DFT results

- Si: silicon with 1 Na added and 3 Si removed, in charge state −1, structure 94542d: PBEsol energy change from the start -1.60 eV